formula & space group & case & method & net spin magnetization summed over all In sites [electrons] & net spin magnetization summed over all N sites [electrons] & net spin magnetization summed over all O sites [electrons] \\
\hline
bixbyite In2O3 & Ia-3 & N on O's site next to a vacancy of In, charge 0, spin 1, on the In site with 6 O at a mean 2.19 Å, about C1 symmetry & PBEsol on HSE06 geometries & 0.11 & 1.11 & 0.78 \\